Calculations on a bilayer with ScOBr on top of GeI2 with r²SCAN+rVV10 with HSE06 band edges yield a conduction band discontinuity ΔEc (positive if higher in ScOBr) of 0.292 eV.
With r²SCAN+rVV10 with HSE06 band edges, we obtain for a bilayer with GeS on top of ZrS3 a conduction band discontinuity ΔEc (positive if higher in GeS) of 1.49 eV.
With r²SCAN+rVV10 with HSE06 band edges, we obtain for YOBr on MgAl2S4 a conduction band discontinuity ΔEc (positive if higher in YOBr) of 0.805 eV.
With r²SCAN+rVV10 with HSE06 band edges, we obtain for a bilayer with In2Se3-tet on top of PtO2 a conduction band discontinuity ΔEc (positive if higher in In2Se3-tet) of 0.637 eV.
Calculations on PtSTe on ZrNBr with r²SCAN+rVV10 with HSE06 band edges (remark: unreliable, as it has next to no gap) yield a conduction band discontinuity ΔEc (positive if higher in PtSTe) of 0.711 eV.
Calculations on a bilayer with CdBr2 on top of CdPSe3 with r²SCAN+rVV10 with HSE06 band edges yield a conduction band discontinuity ΔEc (positive if higher in CdBr2) of 0.314 eV.
With r²SCAN+rVV10 with HSE06 band edges, we obtain for a bilayer with MoTe2 on top of In2Se3-oct (remark: unreliable, as it has next to no gap) a conduction band discontinuity ΔEc (positive if higher in MoTe2) of 1.15 eV.
With r²SCAN+rVV10 with HSE06 band edges, we obtain for a bilayer with TiNBr on top of HfSe3 (remark: unreliable, as it has next to no gap) a conduction band discontinuity ΔEc (positive if higher in TiNBr) of -0.739 eV.
With r²SCAN+rVV10 with HSE06 band edges, we obtain for a bilayer with GeI2 on top of HfNBr a conduction band discontinuity ΔEc (positive if higher in GeI2) of 0.441 eV.
With r²SCAN+rVV10 with HSE06 band edges, we obtain for a bilayer with HgI2 on top of HfS2 a conduction band discontinuity ΔEc (positive if higher in HgI2) of 0.962 eV.
With r²SCAN+rVV10 with HSE06 band edges, we obtain for a bilayer with BiITe on top of HgI2 a conduction band discontinuity ΔEc (positive if higher in BiITe) of -0.744 eV.
With r²SCAN+rVV10 with HSE06 band edges, we obtain for a bilayer with InSe on top of GaSe a conduction band discontinuity ΔEc (positive if higher in InSe) of -0.701 eV.